{"compound": "a-InGaZnO (In:Ga:Zn = 4:2:3)", "system": "Zn atom (bonded to 4 O; to 5 O without the defect; 3.98 Å from the defect) at an O vacancy (charge +2; the missing O was bonded to 1 In, 1 Ga and 1 Zn; nearest metals Zn at 2.0 Å, Ga at 2.5 Å, In at 2.5 Å, Zn at 3.2 Å and Ga at 3.6 Å)", "method": "LAK on r2SCAN geometries", "remark": "such values missed their lab check; a learned potential made the glass", "⁶⁷Zn quadrupole coupling C_Q (eQV_zz/h) [MHz]": 31.7}